PBEsol gives BaSe2S (P-421m, tetragonal) (remark: doubtful) an average ε∞ of 7.997 and a static refractive index n(0) averaged over directions of 2.828.
PBEsol gives a neutral vacant Pt site (VPt) in platinum boride Pt2B (Fddd, orthorhombic) (24-atom supercell) a density of electronic states g(E) within roughly 0.4 eV on either side of the Fermi level of 0.295 states/eV per atom.
r²SCAN predicts that the Co-Rh-Ni-Al compound CoRhNi4Al8 (P2/m, monoclinic) has a calculated E_gap of 0.00 eV.
SevenNet-l3i5 (machine-learned potential) predicts that the Ca-Mg-La-Pt compound CaMg3La2Pt4 (C222, orthorhombic) has an incompressibility of 73 GPa.
HISS predicts that the (0 0 1) surface of potassium mercury tin selenide K2HgSnSe4 (I-42m, tetragonal) (10.4 Å slab) (remark: doubtful: it includes the strain energy of another functional's geometry) has an E_surf of 0.65 J m-2.
r²SCAN predicts that the (0 0 1) surface of Ca-Mg-Ir compound CaMg2Ir (Cmcm, orthorhombic) (12.0 Å slab) has a vacuum work function of 3.37 eV.
r²SCAN predicts that a neutral Cl vacancy in Fr2ScInCl6 (Fm-3m) (30-atom cell) has a cell spin magnetic moment of 1.001 μB and a largest on-site spin moment of 0.237 μB.
HSE06 predicts that the hafnium titanium nitride HfTi2N2 (Immm, orthorhombic) has a density of electronic states g(E) within roughly 0.2 eV on either side of the Fermi level of 0.301 states/eV per atom.
vdW-DF-C09 gives the (11-20) surface of BaRh2In (R-3m) (4.6 Å film) a vacuum work function of 3.30 eV.
r²SCAN predicts that the (1 1 0) surface of Sr-Mg-Bi compound SrMg2Bi2 (C2/m, monoclinic) (9.0 Å slab) has a calculated E_gap of 1.12 eV.
LDA predicts that the Sn4GeTe5(11-20) surface (R-3m, rhombohedral) (8.8 Å slab) (remark: doubtful: it includes the strain energy of another functional's geometry) has an E_surf of 0.40 J m-2.
r²SCAN predicts that Si-site P (P_{Si}) in Sr3VSi2O8 (P-3m1, trigonal) (1/6 substitution) (remark: doubtful) has a cell spin magnetic moment of 9.926 μB.